DFT results

When Sc on Ti's site in tetragonal BaTiO3 (P4mm) is calculated with r2SCAN, against HSE06's band edges, the EA − EV is 0.31 eV and the min(ET − EV, EC − ET) for the deepest defect level is 0.31 eV.
When orthorhombic TaW₃B₄ (110) (Pmm2) is calculated with DFT-PBEsol, the γ_surf is 2.9 J/m².